Computed values

According to LDA, polar orthorhombic (Pca21) ZrO2 with Ba on 3.12% of the cation sites and compensating vacancies on 1.56% of the O sites ((001) film at +3% biaxial strain, one quasi-random Zr31BaO63 cell, single domain, axis 1 the long one and 3 along the polarization as counted from fluorite) (remark: not checked against measurements) has a piezoelectric modulus d33,f of a laterally clamped film along the surface normal of -8.35 pm/V.

At the PBEsol level, wurtzite AlN with 8.33% B on the cation sublattice ((0001) film at -2% biaxial strain, one quasi-random Al44B4N48 cell, single domain) (remark: the same calculation in r2SCAN+rVV10 missed its lab check) shows a piezoelectric modulus d33,f of a laterally clamped film along the surface normal of 2.56 pm/V.

At the LDA level, polar orthorhombic (Pca21) HfO2 with Mg on 3.12% of the cation sites and compensating vacancies on 1.56% of the O sites ((111) film at -1% biaxial strain, one quasi-random Hf31MgO63 cell, single domain, axis 1 the long one and 3 along the polarization as counted from fluorite) (remark: not checked against measurements) shows a piezoelectric modulus d33,f of a laterally clamped film along the surface normal of -1.70 pm/V.

According to PBEsol, polar orthorhombic (Pca21) HfO2 with Sr on 3.12% of the cation sites and compensating vacancies on 1.56% of the O sites ((111) film at +2% biaxial strain, one quasi-random Hf31SrO63 cell, single domain, axis 1 the long one and 3 along the polarization as counted from fluorite) (remark: not checked against measurements) has a piezoelectric modulus d33,f of a laterally clamped film along the surface normal of -1.06 pm/V.

According to LDA, wurtzite Al0.75Sc0.25N with 16.7% La on the cation sublattice ((0001) film at -1% biaxial strain, one quasi-random Al28Sc12La8N48 cell, single domain) (remark: the same calculation in r2SCAN+rVV10 missed its lab check) has a piezoelectric modulus d33,f of a laterally clamped film along the surface normal of 8.90 pm/V.

At the LDA level, polar orthorhombic (Pca21) ZrO2 with Sr on 3.12% of the cation sites and compensating vacancies on 1.56% of the O sites ((111) film at 0% biaxial strain, one quasi-random Zr31SrO63 cell, single domain, axis 1 the long one and 3 along the polarization as counted from fluorite) (remark: not checked against measurements) shows a piezoelectric modulus d33,f of a laterally clamped film along the surface normal of -2.35 pm/V.

According to LDA, wurtzite GaN with Gd on 8.33% of the cation sites ((0001) film at -1% biaxial strain, one quasi-random Ga44Gd4N48 cell, single domain) (remark: the same calculation in r2SCAN+rVV10 missed its lab check) has a piezoelectric modulus d33,f of a laterally clamped film along the surface normal of 2.59 pm/V.

According to PBEsol, wurtzite Al0.67Sc0.33N with 8.33% B on the cation sublattice ((0001) film at -3% biaxial strain, one quasi-random Al28Sc16B4N48 cell, single domain) (remark: the same calculation in r2SCAN+rVV10 missed its lab check) has a piezoelectric modulus d33,f of a laterally clamped film along the surface normal of 6.72 pm/V.

According to LDA, polar orthorhombic (Pca21) Hf0.5Zr0.5O2 with Ga on 12.5% of the cation sites and compensating vacancies on 3.12% of the O sites ((001) film at 0% biaxial strain, one quasi-random Hf14Zr14Ga4O62 cell, single domain, axis 1 the long one and 3 along the polarization as counted from fluorite) (remark: not checked against measurements) has a piezoelectric modulus d33,f of a laterally clamped film along the surface normal of -3.98 pm/V.

At the r2SCAN+rVV10 level, wurtzite AlN with Zn on 16.7% of the cation sites and Ti on 16.7% of the cation sites ((0001) film at -1% biaxial strain, one quasi-random Al32Zn8Ti8N48 cell, single domain) (remark: this method missed its lab check) shows a piezoelectric modulus d33,f of a laterally clamped film along the surface normal of 4.13 pm/V.

At the r²SCAN level, polar orthorhombic (Pca21) Hf0.5Zr0.5O2 with Ba on 3.12% of the cation sites and compensating vacancies on 1.56% of the O sites ((001) film at 0% biaxial strain, one quasi-random Zr16Hf15BaO63 cell, single domain, axis 1 the long one and 3 along the polarization as counted from fluorite) (remark: not checked against measurements) shows a piezoelectric modulus d33,f of a laterally clamped film along the surface normal of -3.70 pm/V.

At the PBEsol level, wurtzite Al0.75Sc0.25N with 8.33% La on the cation sublattice ((0001) film at -3% biaxial strain, one quasi-random Al32Sc12La4N48 cell, single domain) (remark: the same calculation in r2SCAN+rVV10 missed its lab check) shows a piezoelectric modulus d33,f of a laterally clamped film along the surface normal of 7.18 pm/V.

According to LDA, polar orthorhombic (Pca21) Hf0.5Zr0.5O2 with Y on 12.5% of the cation sites and compensating vacancies on 3.12% of the O sites ((001) film at 0% biaxial strain, one quasi-random Hf14Zr14Y4O62 cell, single domain, axis 1 the long one and 3 along the polarization as counted from fluorite) (remark: not checked against measurements) has a piezoelectric modulus d33,f of a laterally clamped film along the surface normal of -2.11 pm/V.

According to LDA, wurtzite AlN with 33.3% Gd on the cation sublattice ((0001) film at -1% biaxial strain, one quasi-random Al32Gd16N48 cell, single domain) (remark: the same calculation in r2SCAN+rVV10 missed its lab check) has a piezoelectric modulus d33,f of a laterally clamped film along the surface normal of 7.18 pm/V.

At the r²SCAN level, wurtzite Al0.75Sc0.25N with Zr on 6.25% of the cation sites and compensating vacancies on 2.08% of the cation sites ((0001) film at -3% biaxial strain, one quasi-random Al32Sc12Zr3N48 cell, single domain) (remark: the same calculation in r2SCAN+rVV10 missed its lab check) shows a piezoelectric modulus d33,f of a laterally clamped film along the surface normal of 6.46 pm/V.

At the r2SCAN+rVV10 level, wurtzite ZnO with 8.33% Ca on the cation sublattice ((0001) film at +1% biaxial strain, one quasi-random Zn44Ca4O48 cell, single domain) (remark: this method missed its lab check) shows a piezoelectric modulus d33,f of a laterally clamped film along the surface normal of 10.11 pm/V.